DFT results

bare (0001) face of ruthenium, reaction C6H18NSi2* + H2 → SiMe3(NHSiMe3) + H* at a full inhibitor layer of hexamethyldisilazane (bound by SiMe3(NHSiMe3) → Si2C6H18N* + ½ H2; 1.9 per nm²), 1.57 nm² cell / r2SCAN+rVV10 (remark: this method missed its lab check on layers' densities and losses; a barrierless path may exist; a higher saddle may lie on the way) / transition-state energy referenced to the reactants at infinite separation 0.10 eV / largest local barrier along the path, from an on-path minimum 1.30 eV
bare amorphous HfO2, reaction Ru(tmm)(CO)3 → Ru(tmm)(CO)2* + CO (Ru(tmm)(CO)3 = tricarbonyl(trimethylenemethane)ruthenium) at a full inhibitor layer of aniline (bound by aniline → C6H6N* + H*; 1.7 per nm²), less one molecule per cell,, 1.19 nm² cell, gas at 10 Pa / transition-state theory on ωB97M-V//r2SCAN+rVV10 (remark: not checked against measurements; one patch of a glass that a learned potential made; the reference layer relaxed to a lower form; with estimated vibrations) / log10(net TOF / s⁻¹) at 150 °C, without competing reactions -1.7 / log10(net TOF / s⁻¹) at 250 °C, without competing reactions -1.5 / log10(net TOF / s⁻¹) at 350 °C, without competing reactions -1.4